Simulation summary

Calculations on the monoclinic Cr2HfN5Zr2(010) surface [C2/m] (t_film = 8.9 Å) with DFT-r2SCAN yield a γ_surf of 1.2 J/m².
With optB86b-vdW, we obtain for tetragonal Os2Si2Y [I4/mmm] a DOS near EF (about ±0.4 eV) of 0.549 states/eV per atom.
With PET-OMat-S (machine-learned potential), we obtain for Sr3Pd7Al2 [R-3m] a stiffness matrix element C44 of 29.67 GPa, a νH of 0.321, an aggregate compressional wave velocity VP of 4.069 km s⁻¹, a polycrystalline transverse sound velocity of 2.088 km s⁻¹ and a Debye temperature derived from elastic moduli of 256.5 K.
With DFT-HSE06, we obtain for the (110) surface of BaYAgSe3 [Cmcm] (4.0 Å film) a γ_surf of 0.6 J/m².